{"formula": "bismuth selenoiodide", "sg": "Pnma, No. 62", "case": "V_Se^0", "xc": "r2SCAN+rVV10", "formation energy of a vacancy of the most electronegative species [eV]": 1.73, "net moment change per monovacancy (ΔM_vac) [Bohr magnetons]": 0.00}